Simulation summary

| formula | case | functional | remark | ΔE_r averaged over coverage from 0 to this value [eV] | average reaction energy from 3.2 per nm² to this coverage [eV] |
|---|---|---|---|---|---|
| HF-covered AlN(101̄0) (4.3 HF/nm², initially bare) | reaction HF(g) → HF(surface, split or whole), in-plane supercell area: 0.93 nm2 | r²SCAN+rVV10 | not checked against measurements | -3.81 | -3.94 |